Computed values

Task: estimate the r²SCAN result for GeMn₂ in P-62m.
Answer: heat of formation -0.20 eV per atom

Q: What does HSE give for CdHg₄S₂Se₃ in Imm2 (remark: doubtful: it includes the strain energy of another functional's geometry)?
A: The heat of formation is -0.37 eV per atom.

Q: What does GGA-PBEsol give for CGe₄La₄NSc₄ in Cmmm?
A: The heat of formation is -1.06 eV per atom.

Q: What does DFT-LDA give for BaAg2SiSe2Te2 in C2 (remark: doubtful: it includes the strain energy of another functional's geometry)?
A: The heat of formation is -0.58 eV per atom.

Task: estimate the PET-OMat-S (machine-learned potential) result for CoNi₂Pd in P4/mmm.
Answer: heat of formation 0.02 eV per atom

Q: What does r²SCAN give for Ag₂AuBi₂FrK₂ in C2/m?
A: The heat of formation is -0.39 eV per atom.

Task: estimate the MS-B86bl result for InMgRhZr in F-43m (remark: doubtful: it includes the strain energy of another functional's geometry).
Answer: heat of formation -0.52 eV per atom

Q: What does GGA-PBEsol give for SrAs3 in C2/m?
A: The heat of formation is -0.61 eV per atom.

Task: estimate the r²SCAN result for AlGa₅Ti₄Zn₂ in Cm.
Answer: heat of formation -0.47 eV per atom

Task: estimate the PET-OMat-S (machine-learned potential) result for BCo₂ScSi in I4mm.
Answer: heat of formation -0.68 eV per atom

Q: What does revTPSS give for PSiTe₂Y₄ in P2/m (remark: doubtful: it includes the strain energy of another functional's geometry)?
A: The heat of formation is -1.47 eV per atom.

Task: estimate the optB86b-vdW result for Ca₅Se₄Te in I4/m (remark: doubtful: it includes the strain energy of another functional's geometry).
Answer: heat of formation -2.02 eV per atom

Task: estimate the SevenNet-0 (machine-learned potential) result for BaCa3O4 in Pm-3m.
Answer: heat of formation -2.70 eV per atom

Q: What does rVV10 give for CGeSi₃ in Imm2 (remark: doubtful: it includes the strain energy of another functional's geometry)?
A: The heat of formation is 0.21 eV per atom.

Task: estimate the SevenNet-l3i5 (machine-learned potential) result for AlGe₃Ni₂ in C222₁.
Answer: heat of formation -0.31 eV per atom

Task: estimate the r²SCAN result for Al₅V in P6₃22.
Answer: heat of formation -0.18 eV per atom